First-principles data

formula, symmetry, system, theory, result
Y3PdIn5, P-62m, -, DFT (PBEsol), mass per unit volume 7.508 g/cm^3; ⟨dNN⟩ 2.893 Å; cell parameter a 7.384 Å; cell length c 4.436 Å; mean Pd-site bond distance (CN = 9) 2.886 Å
LaRuAuGa2, P4/nmm, -, DFT (r2SCAN), mass per unit volume 9.553 g/cm^3; ⟨dNN⟩ 2.673 Å; cell parameter a 4.534 Å; cell length c 9.748 Å; mean Ru-site bond distance (CN = 5) 2.459 Å
LiVTe2, P6_3/mmc, -, DFT (PBEsol), mass per unit volume 6.234 g/cm^3; ⟨dNN⟩ 2.731 Å; cell parameter a 3.631 Å; cell length c 14.61 Å; mean V-site bond distance (CN = 6) 2.680 Å
PtNi3S6, R-3, "R-3 ordering, 12% unlike pairs", DFT (r2SCAN), mass per unit volume 6.027 g/cm^3; ⟨dNN⟩ 2.303 Å; cell parameter a 5.878 Å; cell length c 31.14 Å
Ba2Mo2CO5, P4/mmm, -, DFT (r2SCAN), mass per unit volume 6.911 g/cm^3; ⟨dNN⟩ 2.181 Å; cell parameter a 4.032 Å; cell length c 8.256 Å; mean C-site bond distance (CN = 2) 1.950 Å
YGeNO2, I212121, -, hybrid DFT (HSE06), mass per unit volume 6.409 g/cm^3; ⟨dNN⟩ 1.989 Å; cell parameter a 5.323 Å; b lattice parameter 5.350 Å; cell length c 7.553 Å; mean Ge-site bond distance (CN = 6) 1.942 Å
NbSi5CGe5, P3m1, -, DFT (r2SCAN), mass per unit volume 4.239 g/cm^3; ⟨dNN⟩ 2.283 Å; cell parameter a 3.758 Å; cell length c 19.49 Å; mean Nb-site bond distance (CN = 4) 2.544 Å
Y6CdIn5, Cmmm, -, DFT (r2SCAN), mass per unit volume 6.399 g/cm^3; ⟨dNN⟩ 3.233 Å; cell parameter a 5.320 Å; b lattice parameter 15.97 Å; cell length c 7.454 Å; mean Cd-site bond distance (CN = 8) 3.247 Å
TaIr2, Fd-3m, -, DFT (r2SCAN), mass per unit volume 19.64 g/cm^3; ⟨dNN⟩ 2.714 Å; cell parameter a 7.258 Å; mean Ir-site bond distance (CN = 6) 2.566 Å
RbYIn2Br6, R3, -, hybrid DFT (HSE06), mass per unit volume 3.577 g/cm^3; ⟨dNN⟩ 2.957 Å; cell parameter a 8.202 Å; cell length c 21.12 Å; first-shell ⟨d⟩ at the Br site 2.807 Å
SrCaAu2Pb2, P-3m1, -, DFT (r2SCAN), mass per unit volume 9.675 g/cm^3; ⟨dNN⟩ 3.031 Å; cell parameter a 4.926 Å; cell length c 7.646 Å; mean Pb-site bond distance (CN = 3) 2.847 Å
In3AlN2As2, P3m1, -, DFT (r2SCAN), mass per unit volume 5.714 g/cm^3; ⟨dNN⟩ 2.300 Å; cell parameter a 3.790 Å; cell length c 12.83 Å; mean N-site bond distance (CN = 4) 2.223 Å